Computed values

Formula & Symmetry & System & Theory & Remark & Zr-91 spin-dipolar hyperfine constant A$_{dip}$ (A∥ = A$_{iso}$ + 2A_dip) [MHz] \\
\hline
monoclinic zirconium dioxide & - & Zr$_{i}$ defect, charge -1, spin 1/2, about C1 symmetry, nucleus: Zr with 7 O at 2.04 to 2.29 Å, 3.37 Å from the atom with the most spin & DFT-HSE06 & hardly checked against measurements for such a metal; the orbital term is left out, and may be large; the isotropic part lacks core polarization & -0.39 \\
ordered Hf$_{0.5}$Zr$_{0.5}$O$_2$ & Pc & Ge$_{Hf}$ defect, polar orthorhombic phase, Hf and Zr in alternate (001) planes, charge -1, spin 1/2, about C1 symmetry, nucleus: Zr with 7 O at 2.06 to 2.29 Å, 3.45 Å from the atom with the most spin & DD-PBE0 on HSE06 geometries & this charge is never the stable one; the isotropic part lacks core polarization & -0.72 \\